InAl5P6 (space group C222) was studied in PBEsol (remark: doubtful), where its electron effective mass equals 0.33 m_0.
Within PBEsol, ordered SiTe1.5S0.5 (space group C2, No. 5) is found to have an electron effective mass of 0.46 m_0.
Within r2SCAN, Mg2Hg2ZnS5 (space group R3m, No. 160) is found to have an electron effective mass of 0.15 m_0.
Within WC, KLiS (space group P4/nmm, No. 129) (at the lattice parameters of RbLiS) is found to have an electron effective mass of 0.34 m_0.
Within MGGAC, Zr2Pt2GeSn (space group R3m, No. 160) is found to have an electron effective mass of 0.86 m_0.
Within HSE06+D3(BJ), BiSe2S3F (space group P1) (remark: doubtful) is found to have an electron effective mass of 0.53 m_0.
Within rMS-RPBEl, Mg3SnSe4 (space group I-42m, No. 121) (remark: doubtful) is found to have an electron effective mass of 0.62 m_0.
RbHI2 (space group I4/mcm, No. 140) was studied in HSE06, where its electron effective mass equals 0.31 m_0.
Within r2SCAN+rVV10, Ca3MoO6 (space group R-3, No. 148) is found to have an electron effective mass of 1.79 m_0.
Within r2SCAN, AgLiHgSiS4 (space group I-4, No. 82) is found to have an electron effective mass of 0.26 m_0.
Within WC, Na2Ag2Cl3Br (space group P4/mmm, No. 123) is found to have an electron effective mass of 0.28 m_0.
InAlB2N4 (space group Pmm2, No. 25) was studied in HLE17, where its electron effective mass equals 0.37 m_0.